## Br adsorbed on clean Ir(100), coverage 3.4 nm⁻², 1.18 nm² cell
r2SCAN+rVV10 results
mean Bader charge before the modification (surface Ir bonded to 1 Br of the added atoms): -0.06 e
mean Bader charge after the modification (surface Ir bonded to 1 Br of the added atoms): 0.04 e
mean length of the intact back bonds to Ir before the modification (surface Ir bonded to 1 Br of the added atoms): 2.673 Å
mean length of the intact back bonds to Ir after the modification (surface Ir bonded to 1 Br of the added atoms): 2.696 Å

## Si(111)-(2×2) with adatoms and rest atoms, originally bare, with an adsorbed HBr density of 7.8 nm⁻², 1.53 nm² cell
r2SCAN+rVV10 results
remark: a rebuilt layer, which a real surface needn't reach
mean Bader charge before the modification (lifted surface Si bonded to 2 Br and 1 H of the added atoms): -0.49 e
mean Bader charge after the modification (lifted surface Si bonded to 2 Br and 1 H of the added atoms): 1.91 e
mean length of the intact back bonds to Si before the modification (lifted surface Si bonded to 2 Br and 1 H of the added atoms): 2.389 Å
mean length of the intact back bonds to Si after the modification (lifted surface Si bonded to 2 Br and 1 H of the added atoms): 2.378 Å

## Br adsorbed on clean Rh(100), coverage 10.5 nm⁻², 1.15 nm² cell
r2SCAN+rVV10 results
remark: a rebuilt layer, which a real surface needn't reach; its electronic state is in doubt; r2SCAN+rVV10's magnetism here may be an artefact
mean Bader charge before the modification (surface Rh bonded to 2 Br of the added atoms): -0.04 e
mean Bader charge after the modification (surface Rh bonded to 2 Br of the added atoms): 0.13 e
mean length of the intact back bonds to Rh before the modification (surface Rh bonded to 2 Br of the added atoms): 2.649 Å
mean length of the intact back bonds to Rh after the modification (surface Rh bonded to 2 Br of the added atoms): 2.665 Å

## initially bare Ge(100), with buckled dimers (p(2×2)), after adsorbing 9.4 Cl per nm², 1.28 nm² cell
r2SCAN+rVV10 results
remark: a rebuilt layer, which a real surface needn't reach
mean Bader charge before the modification (surface Ge bonded to 1 Cl of the added atoms): 0.01 e
mean Bader charge after the modification (surface Ge bonded to 1 Cl of the added atoms): 0.53 e
mean length of the intact back bonds to Ge before the modification (surface Ge bonded to 1 Cl of the added atoms): 2.480 Å
mean length of the intact back bonds to Ge after the modification (surface Ge bonded to 1 Cl of the added atoms): 2.479 Å

## structurally rearranged, initially clean (001) face of monoclinic ZrO2 that has adsorbed 5.6 HCl molecules per square nanometer, 1.07 nm² cell
r2SCAN+rVV10 results
remark: a rebuilt layer, which a real surface needn't reach
mean Bader charge before the modification (surface Zr bonded to 1 Cl of the added atoms): 2.61 e
mean Bader charge after the modification (surface Zr bonded to 1 Cl of the added atoms): 2.64 e
mean length of the intact back bonds to O before the modification (surface Zr bonded to 1 Cl of the added atoms): 2.107 Å
mean length of the intact back bonds to O after the modification (surface Zr bonded to 1 Cl of the added atoms): 2.127 Å

## Cu2O(111) slab with 7.3 HCl per nm² adsorbed on its originally bare surface, 1.24 nm² cell
r2SCAN+rVV10 results
remark: a rebuilt layer, which a real surface needn't reach
mean Bader charge before the modification (lifted surface Cu bonded to 3 Cl of the added atoms): 0.63 e
mean Bader charge after the modification (lifted surface Cu bonded to 3 Cl of the added atoms): 0.55 e
mean length of the intact back bonds to Cu before the modification (lifted surface Cu bonded to 3 Cl of the added atoms): 2.703 Å
mean length of the intact back bonds to Cu after the modification (lifted surface Cu bonded to 3 Cl of the added atoms): 2.802 Å

## fluorinated TiO2(anatase)(101), 5.2 terminal / 5.2 bridging F per nm², with 5.2 O per nm² replaced by 2 F each, 1.16 nm² cell
r2SCAN+rVV10 results
remark: a rebuilt layer, which a real surface needn't reach
mean Bader charge before the modification (surface Ti bonded to 1 F of the added atoms): 2.37 e
mean Bader charge after the modification (surface Ti bonded to 1 F of the added atoms): 2.38 e
mean length of the intact back bonds to O before the modification (surface Ti bonded to 1 F of the added atoms): 1.941 Å
mean length of the intact back bonds to O after the modification (surface Ti bonded to 1 F of the added atoms): 1.938 Å

## tetragonal SrTiO3(001) with SrO termination, initially bare, after uptake of 5.0 HF/nm², 1.21 nm² cell
r2SCAN+rVV10 results
remark: a rebuilt layer, which a real surface needn't reach
mean Bader charge before the modification (lifted surface Sr bonded to 4 F of the added atoms): 1.61 e
mean Bader charge after the modification (lifted surface Sr bonded to 4 F of the added atoms): 1.72 e

## α-Al2O3(1-102) (initially bare) after replacement of 4.1 O/nm² with 2 Cl per O, 1.22 nm² cell
r2SCAN+rVV10 results
remark: a rebuilt layer, which a real surface needn't reach
mean Bader charge before the modification (surface Al bonded to 1 Cl of the added atoms): 2.58 e
mean Bader charge after the modification (surface Al bonded to 1 Cl of the added atoms): 2.57 e
mean length of the intact back bonds to O before the modification (surface Al bonded to 1 Cl of the added atoms): 1.899 Å
mean length of the intact back bonds to O after the modification (surface Al bonded to 1 Cl of the added atoms): 1.878 Å

## S/NiSi(010) (coverage 3.5 atoms nm⁻², clean starting surface, Pnma cell with b shortest), 1.13 nm² cell
r2SCAN+rVV10 results
remark: a rebuilt layer, which a real surface needn't reach; the starting surface has a lower form
mean Bader charge before the modification (surface Ni bonded to 1 S of the added atoms): -0.41 e
mean Bader charge after the modification (surface Ni bonded to 1 S of the added atoms): -0.39 e
mean length of the intact back bonds to Si before the modification (surface Ni bonded to 1 S of the added atoms): 2.285 Å
mean length of the intact back bonds to Si after the modification (surface Ni bonded to 1 S of the added atoms): 2.253 Å

## ZrN(100), starting from the clean surface, with 1.2 N per nm² each exchanged for 2 O, 0.84 nm² cell
r2SCAN+rVV10 results
mean Bader charge before the modification (surface Zr bonded to 1 O of the added atoms): 1.97 e
mean Bader charge after the modification (surface Zr bonded to 1 O of the added atoms): 2.03 e
mean length of the intact back bonds to N before the modification (surface Zr bonded to 1 O of the added atoms): 2.271 Å
mean length of the intact back bonds to N after the modification (surface Zr bonded to 1 O of the added atoms): 2.249 Å

## GaAs(110) slab with 6.7 HCl per nm² adsorbed on its originally bare surface, 1.35 nm² cell
r2SCAN+rVV10 results
remark: a rebuilt layer, which a real surface needn't reach
mean Bader charge before the modification (lifted surface As bonded to 2 H of the added atoms): -0.63 e
mean Bader charge after the modification (lifted surface As bonded to 2 H of the added atoms): 0.22 e
mean length of the intact back bonds to Ga before the modification (lifted surface As bonded to 2 H of the added atoms): 2.417 Å
mean length of the intact back bonds to Ga after the modification (lifted surface As bonded to 2 H of the added atoms): 2.447 Å

## bare hexagonal La2O3(0001) after exchange of 1.7 O/nm², each for 2 Br, 1.20 nm² cell
r2SCAN+rVV10 results
mean Bader charge before the modification (surface La bonded to 1 Br of the added atoms): 2.09 e
mean Bader charge after the modification (surface La bonded to 1 Br of the added atoms): 2.06 e
mean length of the intact back bonds to O before the modification (surface La bonded to 1 Br of the added atoms): 2.548 Å
mean length of the intact back bonds to O after the modification (surface La bonded to 1 Br of the added atoms): 2.553 Å

## initially bare NbN(100), after replacing 7.7 N per nm² by O, 0.78 nm² cell
r2SCAN+rVV10 results
remark: a rebuilt layer, which a real surface needn't reach
mean Bader charge before the modification (surface Nb bonded to 1 O of the added atoms): 1.68 e
mean Bader charge after the modification (surface Nb bonded to 1 O of the added atoms): 1.51 e
mean length of the intact back bonds to N before the modification (surface Nb bonded to 1 O of the added atoms): 2.218 Å
mean length of the intact back bonds to N after the modification (surface Nb bonded to 1 O of the added atoms): 2.210 Å

## initially clean InP(110) after adsorption of 12.2 O atoms per nm², 1.47 nm² cell
r2SCAN+rVV10 results
remark: a rebuilt layer, which a real surface needn't reach
mean Bader charge before the modification (lifted surface In bonded to 1 O of the added atoms): 0.87 e
mean Bader charge after the modification (lifted surface In bonded to 1 O of the added atoms): 0.81 e